DFT results

Crystal	Space group	Case	Method	Remark	Result	experiment
Ta-Mn-Ir-Al compound TaMnIrAl	F-43m	+0.75% uniaxial strain along [111]	DFT (LDA)	-	lowest optical-branch frequency at the BZ center (negative for an imaginary mode) 170.6 cm^-1	-
SC16 gallium monoarsenide	-	+2.25% biaxial strain in the (111) plane, other dimensions held	DFT-PBEsol	-	lowest optical-branch frequency at the BZ center (negative for an imaginary mode) 58.97 cm^-1	-
CdSe3TeZn3	Pmm2	+2.4% uniaxial strain along [010], other dimensions held	PET-OMat-S (machine-learned potential)	-	lowest optical-branch frequency at the BZ center (negative for an imaginary mode) 46.19 cm^-1	-
rock-salt caesium fluoride	-	+1.6% uniaxial strain along [001]	DFT-PBEsol	-	lowest optical-branch frequency at the BZ center (negative for an imaginary mode) 97.75 cm^-1	-
tungsten aluminum oxide WAlO4	Cmmm	-	DFT (LDA)	-	lowest optical-branch frequency at the BZ center (negative for an imaginary mode) 127.9 cm^-1	-
Y-Zn-Sn compound YZnSn2	P4/nmm	+1% biaxial strain in the (001) plane, other dimensions held	hybrid DFT (HSE06)	-	lowest optical-branch frequency at the BZ center (negative for an imaginary mode) 57.55 cm^-1	-
RbVOBr3Cl	P1	-	r2SCAN+rVV10	-	lowest optical-branch frequency at the BZ center (negative for an imaginary mode) 56.29 cm^-1	-
Ti-V-Fe compound Ti2V3Fe	R-3m	-	DFT-PBEsol	-	lowest optical-branch frequency at the BZ center (negative for an imaginary mode) 164.0 cm^-1	-
CGe2Pb2Ta	I-4m2	-	DFT (r2SCAN)	-	lowest optical-branch frequency at the BZ center (negative for an imaginary mode) -45.55 cm^-1	-
V-Ni compound V2Ni	Fmmm	+1% biaxial strain in the (010) plane	MEAM (force field)	doubtful: it relaxed to a cell whose proportions differ from the given one's by over 8%	lowest optical-branch frequency at the BZ center (negative for an imaginary mode) 114.3 cm^-1	-
Pt-Ag compound PtAg3	Pm-3m	-	DFT (LDA)	-	lowest optical-branch frequency at the BZ center (negative for an imaginary mode) 121.4 cm^-1	-
Zr2Bi	I4/mmm	-	PET-MAD-S 1.6 (machine-learned potential)	-	lowest optical-branch frequency at the BZ center (negative for an imaginary mode) 55.06 cm^-1	-
Al2InP2Sb	I-4m2	at 8 GPa	DFT (r2SCAN)	-	lowest optical-branch frequency at the BZ center (negative for an imaginary mode) 66.33 cm^-1; directionally averaged lattice thermal conductivity κ_L at 300 K 28.04 W/m-K; lattice contribution to the thermal conductivity normal to the c axis at 300 K 31.70 W/m-K; average lattice thermal conductivity of the isotopically pure crystal at 300 K 28.29 W/m-K	-
Ta-Pd compound Ta5Pd2	I4/mmm	+2.4% biaxial strain in the (001) plane, other dimensions held	MACE-MPA-0 (machine-learned potential)	-	lowest optical-branch frequency at the BZ center (negative for an imaginary mode) 52.21 cm^-1	-
wurtzite CdS	P63mc	-	DFT (r2SCAN)	-	lowest optical-branch frequency at the BZ center (negative for an imaginary mode) 41.99 cm^-1; directionally averaged lattice thermal conductivity κ_L at 300 K 14.63 W/m-K; lattice contribution to the thermal conductivity normal to the c axis at 300 K 14.37 W/m-K; lattice thermal conductivity κ_L along c at 300 K 15.14 W/m-K; average lattice thermal conductivity of the isotopically pure crystal at 300 K 15.41 W/m-K	thermal conductivity 15.9 W/(m K) (287 K), thermal conductivity 14 W/(m K) (greenockite, in the basal plane), thermal conductivity 20 W/(m K) (along c, 300 K)
Li2S2Se2SiZn	C2	-	MACE-MPA-0 (machine-learned potential)	-	lowest optical-branch frequency at the BZ center (negative for an imaginary mode) 76.02 cm^-1	-
yttrium palladium mercury germanide YPdHgGe2	I-4m2	-	DFT (r2SCAN)	-	lowest optical-branch frequency at the BZ center (negative for an imaginary mode) 44.70 cm^-1	-
Ag-Cu compound AgCu5	P4/mmm	-	DFT-PBEsol	-	lowest optical-branch frequency at the BZ center (negative for an imaginary mode) 81.09 cm^-1; phonon contribution to the basal-plane electrical resistivity at 300 K 2.153 μΩ cm; 300 K lattice-scattering resistivity along c 2.198 μΩ cm; electron-phonon coupling constant λ 0.140; mean free path of electrons at 300 K 35.18 nm	-
Ca2MgN2	C2/m	+1% biaxial strain in the (001) plane, other dimensions held	MACE-MPA-0 (machine-learned potential)	-	lowest optical-branch frequency at the BZ center (negative for an imaginary mode) 138.8 cm^-1	-
Pb2S3	R-3m	on the lattice of Sn2S3	DFT (LDA)	-	lowest optical-branch frequency at the BZ center (negative for an imaginary mode) 49.39 cm^-1	-
nickel rhodium fluoride NiRhF6	R-3	-1.2% biaxial strain in the (0001) plane	DFT (r2SCAN)	-	lowest optical-branch frequency at the BZ center (negative for an imaginary mode) 151.9 cm^-1	-
Cd4SSeTe2	P-42m	-	Stillinger-Weber (force field)	-	lowest optical-branch frequency at the BZ center (negative for an imaginary mode) 78.51 cm^-1	-
C3Si5	R3m	+2% uniaxial strain along [0001]	DFT-PBEsol	-	lowest optical-branch frequency at the BZ center (negative for an imaginary mode) 84.60 cm^-1	-
cesium rubidium sulfide Cs3RbS2	P-4m2	at 0.5 GPa	DFT-PBEsol	-	lowest optical-branch frequency at the BZ center (negative for an imaginary mode) 40.21 cm^-1; mean clamped-ion dielectric constant 3.612; isotropically averaged refractive index n(λ → ∞) 1.901; optical anisotropy Δn (n_e − n_o) -0.001	-
sodium calcium lutetium hydride NaCaLuH6	P-6	at 2.5 GPa	Hartree-Fock	-	lowest optical-branch frequency at the BZ center (negative for an imaginary mode) 20.55 cm^-1	-
CuLaSeTe	R-3m	-	SevenNet-l3i5 (machine-learned potential)	-	lowest optical-branch frequency at the BZ center (negative for an imaginary mode) 25.65 cm^-1	-
As2GaN2Sb3	Cmm2	-	PET-OMat-S (machine-learned potential)	-	lowest optical-branch frequency at the BZ center (negative for an imaginary mode) -112.3 cm^-1	-
Mg3CdZn2Se6	P3m1	-	DFT-PBEsol	-	lowest optical-branch frequency at the BZ center (negative for an imaginary mode) 26.54 cm^-1	-
nickel aluminum germanide NiAlGe	F-43m	at 4 GPa	N12	-	lowest optical-branch frequency at the BZ center (negative for an imaginary mode) 229.3 cm^-1	-
Nb-Ni compound NbNi8	I4/mmm	-	DFT-PBEsol	-	lowest optical-branch frequency at the BZ center (negative for an imaginary mode) 167.1 cm^-1	-
AlAsGaSb	Pmc2_1	-0.5% biaxial strain in the (100) plane	PET-MAD-S 1.6+D3(BJ) (machine-learned potential)	-	lowest optical-branch frequency at the BZ center (negative for an imaginary mode) 54.79 cm^-1	-
Fe6ZnGe	P4/mmm	+1.6% biaxial strain in the (001) plane	DFT (r2SCAN)	-	lowest optical-branch frequency at the BZ center (negative for an imaginary mode) 159.8 cm^-1	-